## gas-phase dissociative ionization e⁻ + AlMe(PH3) → AlMe⁺ + PH3 + 2 e⁻
CCSD(T)//ωB97X-D3(BJ) results
remark: not checked against measurements
reaction threshold energy from thermochemistry at 0 K: 7.94 eV

## the gas-phase dissociative electron attachment e⁻ + TeH(NHMe) → Te(NHMe)⁻ + H
r²SCAN-D4//ωB97X-D3(BJ) results
remark: not checked against measurements
reaction threshold energy from thermochemistry at 0 K: 0.97 eV

## dissociative electron capture by gaseous RhCl₂ to give RhCl⁻ and atomic chlorine
CCSD(T)//ωB97X-D3(BJ) results
remark: not checked against measurements
reaction threshold energy from thermochemistry at 0 K: 1.60 eV

## gas-phase dissociative electron attachment e⁻ + TiCpF2 → TiCpF⁻ + F
B2GP-PLYP-D3(BJ)//ωB97X-D3(BJ) results
remark: not checked against measurements; a ground state's spin is unsure
reaction threshold energy from thermochemistry at 0 K: 5.83 eV